DFT results

Formula	Space group	experimental value	Method	Result
Ti3AsSe2	P-6m2, hexagonal	-	r²SCAN+rVV10	mass per unit volume 6.11 g/cc; decomposition energy (negative if stable) 55 meV/atom; cohesion energy 5.04 eV atom⁻¹; total density of states (TDOS) at EF 0.71 per eV per atom
magnesium cobaltite	Cmcm, orthorhombic	-	r²SCAN	mass per unit volume 5.74 g/cc; decomposition energy (negative if stable) 131 meV/atom; cohesion energy 4.92 eV atom⁻¹
CuLiSb	F-43m, cubic	-	PBEsol	mass per unit volume 6.01 g/cc; total density of states (TDOS) at EF 0.37 per eV per atom
TaGa2LiN4	Pc, monoclinic	-	r²SCAN	mass per unit volume 6.63 g/cc; decomposition energy (negative if stable) 100 meV/atom; cohesion energy 5.16 eV atom⁻¹
LaSnTe	P4/nmm	-	r²SCAN+rVV10	mass per unit volume 6.79 g/cc; decomposition energy (negative if stable) 49 meV/atom; cohesion energy 4.67 eV atom⁻¹; total density of states (TDOS) at EF 0.59 per eV per atom
VCaO3	P21/c, monoclinic	VCaO3 (perovskite type, Pnma): density = 4.291 g/cm³ (X-ray cell volume)	r²SCAN+U	mass per unit volume 4.29 g/cc; decomposition energy (negative if stable) -6 meV/atom
K4Na12In4GeTe12	I23	-	r²SCAN	mass per unit volume 3.87 g/cc; decomposition energy (negative if stable) 59 meV/atom; cohesion energy 2.66 eV atom⁻¹
MnFeNi2B3	Pnma	-	r²SCAN	mass per unit volume 7.25 g/cc; cohesion energy 5.39 eV atom⁻¹; total density of states (TDOS) at EF 0.44 per eV per atom